Within r²SCAN, WMoO6 in Cmm2 (-3% uniaxial strain along [001]) (remark: doubtful) is found to have an electron band mass of 0.51 m_0. Tl3ClBr2 in P-6m2 was studied in optB86b-vdW, where its electron band mass equals 0.25 m_0. Within GGA-PBE, wurtzite GaP in P63mc (-0.5% (0001) biaxial strain) is found to have an electron band mass of 0.18 m_0. Experiment gives GaP (F-43m) an electron mass of 0.25 m_e (n-type, cyclotron mass, B along [100], pulsed-field cyclotron resonance). Within optB88-vdW, Li2PNbS6 in R3 (-1% uniaxial strain along [1-100]) is found to have an electron band mass of 1.33 m_0. Within LAK, Mg4Si3GeN8 in P1 is found to have an electron band mass of 0.35 m_0. the cesium rubidium bromide Cs5RbBr6 in P2/m (-1.6% [100] uniaxial strain) was studied in GGA-PBE, where its electron band mass equals 0.33 m_0. the yttrium scandium indium nitride YScIn2N4 in P2/m was studied in GGA-PBE, where its electron band mass equals 0.27 m_0. the potassium lithium copper oxide KLi2CuO2 in I4mm was studied in GGA-PBEsol, where its electron band mass equals 0.90 m_0. Within GGA-PBE, GaAlAsSb in R3m (remark: doubtful: the gap is so narrow that the bands may be inverted) is found to have an electron band mass of 0.04 m_0. the strontium tin sulfide Sr2SnS4 in Ama2 (+2% [100] uniaxial strain) was studied in GLLB-SC, where its electron band mass equals 0.59 m_0. Hf5SiN8 in R-3m was studied in GGA-PBE, where its electron band mass equals 0.35 m_0. CsKTeCl6 in F-43m was studied in GGA-PBE, where its electron band mass equals 0.67 m_0.